Simulation summary

PBEsol ΔSCF on r2SCAN+rVV10 geometries gives a surface Al atom (bonded to 5 O, and to F of the adsorbate; 0.9 Å below the adsorbate-free surface's top heavy atom) beside intact adsorbed WF6 on bare amorphous Al2O3 (coverage 0.90 per nm²) (remark: its lab check passed, but had no case like this; one small patch, and a learned potential made the glass; partly dissociated, with a bond stretched by over 18%; its calibration, in a metal, may not carry over; at best metastable, as a reacted form is lower) a core-level Al 2p3/2 binding energy (from the vacuum level of the adsorbate-free surface, calibrated to one measured line) of 80.07 eV.